beta-NaFeO2-type MgN₂Si was studied in a photodiode's simulation (drift-diffusion, with HSE06's gap and AMSET on r²SCAN's bands) (remark: for evenly absorbed light, since the calculation absorbs none), where its photodiode f_3dB equals 4.22 GHz and its J_sat equals 675.4 A/cm².
Within a photodiode's simulation (drift-diffusion, with HSE06's gap and AMSET on r²SCAN's bands), B₂Na₂O₆Sn in R3̄ (remark: for evenly absorbed light, since the calculation absorbs none) is found to have a photodiode f_3dB of 0.445 GHz and a J_sat of 130.0 A/cm².
Y3AlO6 in Cmc21 was studied in a photodiode's simulation (drift-diffusion, with HSE06's gap and AMSET on r²SCAN's bands) (remark: for evenly absorbed light, since the calculation absorbs none), where its photodiode f_3dB equals 3.49 GHz and its J_sat equals 1869.8 A/cm².
Within a photodiode's simulation (drift-diffusion, with HSE06's gap and AMSET on r²SCAN's bands), Se₂Si in I4̄2d is found to have a photodiode f_3dB of 8.40 GHz, an efficiency-bandwidth product of 8.40 GHz, a J_sat of 607.1 A/cm² and a quantum efficiency under 213 nm illumination of 100 %.
GeSe₃Si in C2/m was studied in a photodiode's simulation (drift-diffusion, with HSE06's gap and carriers and r²SCAN+rVV10's spectrum) (remark: for evenly absorbed light, since the calculation absorbs none), where its photodiode f_3dB equals 8.50 GHz and its J_sat equals 2438.1 A/cm².
BeHgS₂ in I4̄2d was studied in a photodiode's simulation (drift-diffusion, with HSE06's gap and AMSET on r²SCAN's bands), where its photodiode f_3dB equals 3.87 GHz, its efficiency-bandwidth product equals 3.87 GHz, its J_sat equals 290.1 A/cm² and its quantum efficiency under 355 nm illumination equals 100 %.
Sr7TiN6 in Pbcn was studied in a photodiode's simulation (drift-diffusion, with HSE06's gap and AMSET on r²SCAN's bands), where its photodiode f_3dB equals 2.00 GHz, its efficiency-bandwidth product equals 2.00 GHz, its J_sat equals 229.6 A/cm² and its quantum efficiency under 355 nm illumination equals 100 %.
Within a photodiode's simulation (drift-diffusion, with HSE06's gap and carriers and r²SCAN's spectrum), HgCd2Te3 in Imm2 is found to have a photodiode f_3dB of 20.18 GHz, an efficiency-bandwidth product of 20.12 GHz, a J_sat of 1819.6 A/cm² and a quantum efficiency under 850 nm illumination of 100 %.
Cl₆Hg₃S₂Zr in P2₁/c was studied in a photodiode's simulation (drift-diffusion, with HSE06's gap and AMSET on r²SCAN's bands), where its photodiode f_3dB equals 0.70 GHz, its efficiency-bandwidth product equals 0.70 GHz, its J_sat equals 97.3 A/cm² and its quantum efficiency under 266 nm illumination equals 100 %.
Within a photodiode's simulation (drift-diffusion, with HSE06's gap and AMSET on r²SCAN's bands), Ca4SbBr5 in C2/m is found to have a photodiode f_3dB of 1.26 GHz, an efficiency-bandwidth product of 1.26 GHz, a J_sat of 59.8 A/cm² and a quantum efficiency under 355 nm illumination of 100 %.
Within a photodiode's simulation (drift-diffusion, with HSE06's gap and carriers and r²SCAN+rVV10's spectrum), GeSSe in I2₁2₁2₁ (wavelength: 980, thickness: 1500, diameter: 30, bias: 3, gap: HSE06, bands: hse06) (remark: for evenly absorbed light, since the calculation absorbs none) is found to have a photodiode f_3dB of 3.75 GHz and a J_sat of 803.7 A/cm².
Within a photodiode's simulation (drift-diffusion, with HSE06's gap and AMSET on r²SCAN's bands), Cl₆Hg₃Se₂Zr in P2₁/c is found to have a photodiode f_3dB of 0.82 GHz, an efficiency-bandwidth product of 0.82 GHz, a J_sat of 109.9 A/cm² and a quantum efficiency under 266 nm illumination of 100 %.
IrKS₂ in R3̄m was studied in a photodiode's simulation (drift-diffusion, with HSE06's gap and carriers and r²SCAN+rVV10's spectrum) (remark: for evenly absorbed light, since the calculation absorbs none), where its photodiode f_3dB equals 4.075 GHz and its J_sat equals 713.2 A/cm².
Within a photodiode's simulation (drift-diffusion, with HSE06's gap and AMSET on r²SCAN's bands), CdNa₄O₃ in Cc is found to have a photodiode f_3dB of 2.31 GHz, an efficiency-bandwidth product of 2.31 GHz, a J_sat of 83.7 A/cm² and a quantum efficiency under 248 nm illumination of 100 %.
Sr2ZrO4 in P42/ncm was studied in a photodiode's simulation (drift-diffusion, with HSE06's gap and AMSET on r²SCAN's bands), where its photodiode f_3dB equals 2.95 GHz, its efficiency-bandwidth product equals 2.95 GHz, its J_sat equals 420.4 A/cm² and its quantum efficiency under 193 nm illumination equals 100 %.
Within a photodiode's simulation (drift-diffusion, with HSE06's gap and AMSET on r²SCAN's bands), Ba₆BiP₃ in P2₁/m is found to have a photodiode f_3dB of 0.83 GHz, an efficiency-bandwidth product of 0.83 GHz, a J_sat of 47.5 A/cm² and a quantum efficiency under 355 nm illumination of 100 %.
double perovskite La₂MgO₆Sn was studied in a photodiode's simulation (drift-diffusion, with HSE06's gap and AMSET on r²SCAN's bands) (remark: for evenly absorbed light, since the calculation absorbs none), where its photodiode f_3dB equals 2.6929 GHz and its J_sat equals 1754.7 A/cm².
Within a photodiode's simulation (drift-diffusion, with HSE06's gap and AMSET on r²SCAN's bands), AsGeSe in Pnna (wavelength: 355, thickness: 2000, diameter: 50, bias: 3, gap: HSE06, bands: semilocal) is found to have a photodiode f_3dB of 3.11 GHz, a quantum efficiency under 355 nm illumination of 100 %, an efficiency-bandwidth product of 3.11 GHz and a J_sat of 160.2 A/cm².
Na₂O₄U in Pbam was studied in a photodiode's simulation (drift-diffusion, with HSE06's gap and AMSET on r²SCAN's bands), where its photodiode f_3dB equals 0.11 GHz, its efficiency-bandwidth product equals 0.11 GHz, its J_sat equals 7.1 A/cm² and its quantum efficiency under 248 nm illumination equals 100 %.
Ga₃N₅Sr₃ in P1̄ (wavelength: 470, thickness: 400, diameter: 20, bias: 0.8, gap: HSE06, bands: semilocal) was studied in a photodiode's simulation (drift-diffusion, with HSE06's gap and AMSET on r²SCAN's bands), where its photodiode f_3dB equals 10.02 GHz, its quantum efficiency under 470 nm illumination equals 27 %, its efficiency-bandwidth product equals 2.66 GHz and its J_sat equals 4336.0 A/cm².
AlO₃Sc in P6₃cm (wavelength: 193, thickness: 2000, diameter: 50, bias: 3, gap: HSE06, bands: semilocal) was studied in a photodiode's simulation (drift-diffusion, with HSE06's gap and AMSET on r²SCAN's bands), where its photodiode f_3dB equals 1.46 GHz, its quantum efficiency under 193 nm illumination equals 80 %, its efficiency-bandwidth product equals 1.16 GHz and its J_sat equals 551.2 A/cm².
Within a photodiode's simulation (drift-diffusion, with HSE06's gap and AMSET on r²SCAN's bands), S₃SbSc in Pnma (wavelength: 405, thickness: 400, diameter: 20, bias: 0.8, gap: HSE06, bands: semilocal) is found to have a photodiode f_3dB of 12.18 GHz, a quantum efficiency under 405 nm illumination of 99 %, an efficiency-bandwidth product of 12.05 GHz and a J_sat of 4609.4 A/cm².
Within a photodiode's simulation (drift-diffusion, with HSE06's gap and carriers and r²SCAN+rVV10's spectrum), SeTe₂ in P6₃mc is found to have a photodiode f_3dB of 6.38 GHz, an efficiency-bandwidth product of 6.38 GHz, a J_sat of 2137.8 A/cm² and a quantum efficiency under 850 nm illumination of 100 %.
Within a photodiode's simulation (drift-diffusion, with HSE06's gap and AMSET on r²SCAN's bands), Li4Bi2O5 in P-1 is found to have a photodiode f_3dB of 0.44 GHz, an efficiency-bandwidth product of 0.44 GHz, a J_sat of 31.0 A/cm² and a quantum efficiency under 248 nm illumination of 100 %.
CsO₃Pa in Pm3̄m was studied in a photodiode's simulation (drift-diffusion, with HSE06's gap and AMSET on r²SCAN's bands), where its photodiode f_3dB equals 0.69 GHz, its efficiency-bandwidth product equals 0.12 GHz, its J_sat equals 517.2 A/cm² and its quantum efficiency under 266 nm illumination equals 18 %.
Within a photodiode's simulation (drift-diffusion, with G0W0's gap and AMSET on r²SCAN's bands), HfO₅Te in C2/c (wavelength: 193, thickness: 2000, diameter: 80, bias: 5, gap: G0W0, bands: semilocal) is found to have a photodiode f_3dB of 3.95 GHz, a quantum efficiency under 193 nm illumination of 100 %, an efficiency-bandwidth product of 3.95 GHz and a J_sat of 468.1 A/cm².